Simulation summary

| crystal | symmetry | system | functional | remark | result |
|---|---|---|---|---|---|
| non-crystalline Ga-Zn oxide of metal composition Ga:Zn = 2:1 | - | O atom (bonded to 2 Ga and 1 Zn; 3.32 Å from the defect) at interstitial H (charge -1; as H on metal; nearest metals Ga at 1.6 Å, Ga at 2.5 Å, Zn at 2.6 Å, Ga at 2.9 Å and Ga at 3.1 Å) | LAK on r2SCAN geometries | such values missed their lab check; a learned potential made the glass; usually not the lowest form at this charge | quadrupole coupling C_Q of ¹⁷O 5.22 MHz |
| fluorinated (1̄11) surface of monoclinic ZrO₂ with 18.0 F atoms per nm² | - | reaction Zr(THF)2* + 4 F* → Zr vacancy + ZrF4(THF)2(g) at a top Zr atom (originally bonded to 6 F; already out on the surface, 6.4 Å from its lattice site), surface: rebuilt, cell area: 1.33 nm² | RPBE//r2SCAN+rVV10 | not checked against measurements; the last uptake includes an O atom's return to its site; the surface has many rebuilt forms, and lower ones may exist; the surface is metastable, as it has a lower form | desorption energy of the etch product 0.57 eV |
| amorphous In-Ga-Zn oxide (In:Ga:Zn = 2:1:1) | - | Zn atom (bonded to 4 O; 3.30 Å from the defect) at an O vacancy with one H 2.9 Å away (charge -1; as H on metal; the missing O was bonded to 2 In, 1 Ga and 1 Zn; the metals nearest to the vacant site are Ga at 1.6 Å, In at 1.9 Å, Zn at 2.3 Å, In at 2.3 Å and Zn at 3.0 Å) | r²SCAN | such values missed their lab check; a learned potential made the glass; it may ionize in a larger cell; metals trap two of the electrons, and in HSE06 such forms are almost never as stable as charge +1 | quadrupole coupling C_Q of ⁶⁷Zn 19.5 MHz; field-gradient asymmetry η 0.89 |
| O-modified Ge(100) (18.8 O atoms/nm² added to the clean p(2×2) buckled-dimer surface) | - | recoil ejection of GeO from the surface, kick along the outward normal to the entire GeO group with the ligands it shares with neighbours, 3 Ge–O and 1 O–Ge surface bonds, Ge 1.11 Å beneath the top atom, cell area 1.28 nm², 0 K | r²SCAN | - | mean length of its Ge-O bonds to the surface (before the kick) 1.78 Å; length of its O-Ge bond to the surface (before the kick) 1.83 Å; Ge-O bond length within the group (before the kick) 1.74 Å; total Bader charge of the group (before the kick) 1.13 e; mean Bader charge of the O bonded to it (before the kick) -1.17 e |
| near-interface O vacancy with both H and F added, for a-Al₂O₃ on a-InGaZnO₄ | - | at a depth of 5.1 Å in amorphous Al₂O₃ from interface 1 | HSE | one site in one model; a metastable level; this method missed its lab check | transition level above valence band of amorphous InGaZnO4 (+1/0) 1.43 eV |
| OH-terminated α-cristobalite SiO₂(101) with 4.9 single Si-OH groups per nm² | - | band of the O-H stretch of OH bonded to Si (one mode per cell) at the reacting site after the step O-HfCl3* + H2O2 → O-HfCl2(OOH)* + HCl (earlier: HfCl4 binds at O-H and loses Cl as HCl), 1.6 nm² per periodic cell | GGA-PBEsol | the product may have lower forms | mean length of the stretching bonds 0.977 Å |
| HfF₄(100) carrying one additional HfF₄ formula unit | - | reaction HfBr3* + F* + SiBr4(g) → HfBr4* + SiFBr3(g) at the added Hf atom (originally bonded to 6 F), 1.52 nm² slab cell | HSE06-D3(BJ)//r2SCAN+rVV10 | not checked against measurements; a state may be metastable | reaction energy of the ligand's uptake -0.09 eV |
| unsupported 6-cation-layer ZrO₂ (001) slab cleaved from the tetragonal P42/nmc phase | - | orientation given for a 3.6 × 3.6 × 5.2 Å bulk cell, each surface carrying 1 adsorbed NH₃ per 26 Å² | r2SCAN+rVV10 | not checked against measurements; the film left that phase as it relaxed, and what it became depends on the search | mean bond length of NH3 bound to 1 cation (at the surface) 2.39 Å; mean Bader charge of NH3 bound to 1 cation (at the surface) 0.05 e; mean bond length of O bound to 2 cations (at the surface) 2.04 Å; mean Bader charge of O bound to 2 cations (at the surface) -1.30 e; mean bond length of O bound to 3 cations (at the surface) 2.07 Å; mean Bader charge of O bound to 3 cations (at the surface) -1.31 e |
| CH2 adsorbed on Si-terminated NiSi2(111) precovered with 15.6 Si per nm² | - | 1.15 nm² cell | rev-vdW-DF2 | the surface itself rearranges; an adsorbed state may be short-lived | net Bader charge on the adsorbate -1.24 e; work function change on adsorption -0.29 eV; highest harmonic wavenumber of the adsorbate 3010 cm-1 |
| β-Si3N4 | P63/m | vacancy of N next to interstitial H, on the N site with 3 Si neighbours at a mean 1.74 Å, net spin 1 μB at charge -1 and 0 μB at charge -2, in a metastable form at charge -2 | HSE | one charge is never the lowest (negative U); such values missed their lab check | emission width at 0 K (hole capture at charge -2) 0.59 eV |
| clean anatase-TiO₂(101) | - | reaction NH3 → NH2* + H* (dissociative adsorption), A_cell = 1.16 nm² | r2SCAN+rVV10 | charges from the smooth valence density | Bader charge of the reacting Ti atom at the transition state 2.31 e; Bader charge of the reacting O atom at the transition state -1.27 e; Bader charge of the reacting N atom at the transition state -1.36 e; Bader charge of the reacting H atom at the transition state 0.66 e |
| SiO2 on the polar faces of 4H-SiC | - | C dangling bond (backed by three Si) with added Cl (charge 0; 0.1 Å into the 4H-SiC from the interface at the C face (000-1) of 4H-SiC; nearest its centre are C at 0.9 Å, Cl at 0.9 Å and Si at 2.2 Å) in a stack | PBEsol on HSE06 geometries | atoms' shifts narrowly missed their lab check; one small model of the interface | initial-state Si 2p binding-energy shift caused by the defect (one atom 3.8 Å from the defect's centre) 0.03 eV |
| baddeleyite-type HfO₂ | - | Y–C defect pair (Y_Hf–C_O), lowest-energy configuration for each charge state | r²SCAN | the supercell may bias an open shell's anisotropy; not checked against measurements | slope of the formation energy with tensile biaxial strain in the (001) plane (charge +2, Fermi level at the valence band top) -177 meV/%; slope of the formation energy with tensile strain under uniaxial stress along [100] (charge +2, Fermi level at the valence band top) -25 meV/% |
| bare Co(0001) | - | reaction SiCl4 → SiCl3* + Cl* (dissociative adsorption), 0.84 nm² cell | r2SCAN+rVV10 | - | Si-Cl distance at the transition state (a bond that the reaction breaks) 2.09 Å; lower bound on the transition state's imaginary frequency 115 cm-1 |
| monolayer CdCl₂ on monolayer ZrSe₂ in antiparallel AbC BaC stacking | - | stacking written from the bottom layer up, anion sites capitalized, lattice mismatch fully accommodated by strain | rev-vdW-DF2 | not checked against measurements | electrostatic potential step (vacuum above minus below) 28.8 mV; interlayer shear mode of rigid layers 13.0 cm-1; interlayer breathing mode of rigid layers 30.8 cm-1 |
| hydroxylated (111) surface of bixbyite-type In₂O₃ with a bridging OH coverage of 3.4 nm⁻² | - | N atom (in H3N2; bonded to 2 H and N, and to In of the surface) of the adsorbed product of the step OH* + N2H4 → NHNH2* + H2O, coverage 0.56 × 10¹⁴ cm⁻² | r2SCAN ΔSCF on r2SCAN+rVV10 geometries | not checked against measurements; the product may have lower forms | core-level N 1s binding-energy shift (relative to N bonded to 2 H and N in gaseous N2H4) -0.78 eV; initial-state part of the N 1s shift (relative to N bonded to 2 H and N in gaseous N2H4) 1.46 eV; final-state (screening) part of the N 1s shift (relative to N bonded to 2 H and N in gaseous N2H4) -2.24 eV |